Computed values

crystal  space group  system  method  remark  result  experimental value
open-framework Si (Si24)  -  substitutional Ag dopant (Ag_{Si}) (site 1 of 3), 2.78% Ag  SCC-DFTB (tight binding)  doubtful  net spin moment of the cell 0.294 μB; largest spin moment on one atom 0.076 μB  -
ScCuSe2  C2/m  -  r²SCAN  -  energy of formation -1.30 eV/atom  -
ZnBa2  -  slab cut parallel to the (110) plane, about 12 Å thick  HSE06  -  work function 2.45 eV  -
Pd13Fe3  Amm2, #38  Cu incorporated on the Pd sublattice (Cu_{Pd}) (site 3 of 7), 1 in 26  PBEsol  doubtful  net spin moment of the cell 27.52 μB  -
HfKO3  C2/m, #12  -  AM05  doubtful: it includes the strain energy of another functional's geometry  energy of formation -2.53 eV/atom  -
Ti3Pt2Zn  Pmma  -  r²SCAN  -  lattice constant a 13.64 Å; lattice constant b 2.817 Å; lattice constant c 4.794 Å  -
LiH3O2  C2/m  -  PBEsol+D3  doubtful: it includes the strain energy of another functional's geometry  energy of formation -1.48 eV/atom  formation enthalpy -188.77 kcal/mol (single crystal, 298 K)
Pd4ScCa2Ge3  P-4m2, #115  -  HSE06  -  elastic constant C33 138.6 GPa; elastic constant C44 29.41 GPa; Poisson's ratio (Hill average) 0.362  -
GaFe2Mn  Fm-3m, #225  (110) facet, 4.0 Å film  PBEsol+SOC  not the ground state; doubtful: the run may have ended in a false, metastable or unconverged electronic or spin state  net moment 0.75 μB/atom  -
ZnMg5  P4/mmm, #123  (110) facet, 6.7 Å film  HSE06  -  calculated band gap 0.00 eV  -
2H β-CuCNS  -  Si incorporated on the N sublattice (Si_{N}), 1 in 8  MACE-MPA-0 (machine-learned potential)  -  substitution energy 3.07 eV  -
ScGdO3  P21/m, #11  (001) facet, 12.0 Å film  HSE06  -  ionization energy 6.42 eV  -
RuSb  Pnma, #62  (010) facet, 9.5 Å film  PBEsol  -  mean distance to the nearest neighbour 2.589 Å; distance between the film's outermost nuclei 7.687 Å; shortest distance between two atoms 2.556 Å  -
Ca2LaTaO6  C2/m  (010) surface, 5.9 Å film  HSE06  -  surface energy 0.92 J/m2  -
HfSHBr  R3m  sheet, 1 layer  HSE06+D3  -  cleavage energy 0.33 J/m2  -
MoO3  Cc  -  LDA  doubtful: it includes the strain energy of another functional's geometry  energy of formation -2.28 eV/atom  MoO3 (Pnma): formation enthalpy -180 kcal/mol
AuNiSb  F-43m  -  MS-B86bl  -  calculated band gap 0.00 eV  -
double perovskite TaAlSr2O6  Fm-3m, #225  Bi incorporated on the Ta sublattice (Bi_{Ta}), 1 in 4  mBEEF  doubtful: it includes the strain energy of another functional's geometry  substitution energy 8.73 eV  -
GaNa2I3  C2/m, #12  Se incorporated on the I sublattice (Se_{I}) (site 1 of 2), 1 in 15  PBEsol  -  net spin moment of the cell 1 μB; largest spin moment on one atom 0.160 μB  -
Sc4PAsBi2  Imma, #74  -  r²SCAN  -  energy of formation -1.18 eV/atom  -
hexagonal Mg3BN3  -  Lu incorporated on the Mg sublattice (Lu_{Mg}) (4-fold site), 1 in 24  PBE0  doubtful  net spin moment of the cell 0.000 μB; largest spin moment on one atom 0.000 μB  -
Al2Ga3InN6  C222, #21  Mg incorporated on the Al sublattice (Mg_{Al}), 1 in 4  HSE06  -  calculated widest gap near the Fermi level 2.820 eV; calculated gap between filled and empty levels 0.000 eV  -
Si2CSn  Fmm2  -  HSE06  doubtful  mean electron mass 0.19 m_e  -
Y2C  -  slab cut parallel to the (11-20) plane, about 7 Å thick, with Lu for the outermost Y  PBEsol  -  work function 2.93 eV  -